Computed values

| Crystal | Space group | Method | E_form [eV atom⁻¹] |
|---|---|---|---|
| Ba5Au2In | I4/mcm, No. 140 | DFT (r2SCAN) | -0.6 |